DFT results

* Rh₂IrPt₄Cu₂ [No. 71], wavelength: 633, thickness: 10: PBEsol chroma C* 4, share of sunlight that a flat surface absorbs 23 %, transmittance of daylight through a film 10 nm thick 14 %, width of the hyperbolic range of photon energy 0.00 eV, contrast of the reflectance between polarisations at 633 nm 1 points, mean absorption of a small sphere in water from 400 to 700 nm 10.1 μm² per μm³
* BaGeTeO6 [P312]: r²SCAN hydrostatic piezoelectric coefficient 0.0 pC/N, largest piezoelectric shear coefficient 3.0 pC/N, largest coupling of a shear thickness vibration 0.2 %
* KAuF₂ [No. 166]: r²SCAN density 5.21 g/cm³, energy above competing phases 102 meV/atom, cohesive energy 3.36 eV/atom
* K₃NbO₄ [No. 31]: r²SCAN hydrostatic piezoelectric coefficient 11.8 pC/N, least principal strain coefficient in a field along the polar axis -20.5 pC/N, largest piezoelectric shear coefficient 56.1 pC/N, largest coupling of a shear thickness vibration 29.5 %
* Ba₂ZnSi₂O₇ [No. 15]: r²SCAN electronic permittivity 3.01
* Sr₂Pd₂Al [No. 43]: r²SCAN share of sunlight that a flat surface absorbs 39 %, plasmonic quality −ε1/ε2 at 350 nm 0.21, reflectance at 350 nm 39 %, transmittance of daylight through a film 10 nm thick 42 %, contrast of the reflectance between polarisations at 350 nm 14 points, ratio of the second-greatest to the greatest of the three principal plasma energies 0.78
* Na₂O₂ [No. 205]: r2SCAN+rVV10 net moment 0.00 μB per atom
* LaZn3N3 [P63/m]: a calculation of effective masses (r2SCAN on HSE06's structure, without spin-orbit coupling) hole mass in the lightest direction 0.21 mₑ, hole mass in the heaviest direction 1.17 mₑ, holes' distance to the next band at their edge 1.23 eV, electrons' least distance to the next band, among the states near their edge 0.51 eV, holes' least distance to the next band, among the states near their edge 0.99 eV, mean mass of the heavier carrier in r2SCAN 0.47 mₑ
* Ca3PN [Pm-3m]: HSE06 complexity factor of the electrons in HSE06 2.2, density-of-states mass of the electrons in HSE06 0.64 mₑ, electron mass in HSE06, in the lightest direction 0.38 mₑ, electron mass in HSE06, in the heaviest direction 0.38 mₑ, least vertical distance from the electrons' band to the next, near its edge, in HSE06 0.00 eV, assured complexity factor of the electrons in HSE06 2.2
* LiCaPb [No. 187]: r²SCAN phonon-limited resistivity at 300 K along the best direction in r2SCAN 51.88 μΩ cm, ratio of the highest to the lowest resistivity by direction in r2SCAN 1.05, phonon-limited resistivity at 77 K by Ziman's formula in r2SCAN 10.30 μΩ cm, rise of the phonon-limited resistivity with temperature at 300 K in r2SCAN 0.356 % per K, Drude lifetime of the electrons at 300 K 13.3 fs, plasma energy in r2SCAN 2.61 eV
* Ti2CSe [P63/mmc]: r²SCAN computed band gap 0.00 eV
* ZrSe₂S [No. 11], carriers: electrons: a calculation of masses (PBEsol's bands fitted to HSE06's, with spin-orbit coupling) electron mass in HSE06, in the lightest direction 0.10 mₑ, electron mass in HSE06, in the heaviest direction 2.67 mₑ, density-of-states mass of the electrons in HSE06 0.70 mₑ, assured density-of-states mass of the electrons in HSE06 0.67 mₑ, complexity factor of the electrons in HSE06 4.1, assured complexity factor of the electrons in HSE06 3.9
* Mg₂HgTe₃ [No. 156]: r2SCAN+rVV10 volume 33.8 Å³ per atom
* K3Pd2AuH7 [P2/m]: r2SCAN+rVV10 volume 13.9 Å³ per atom
* TaRhP₂ [No. 194]: r²SCAN net moment 0.00 μB per atom
* SrRuPdAs2 [I-4m2]: r²SCAN (remark: the magnetic order is undecided) net moment 0.03 μB per atom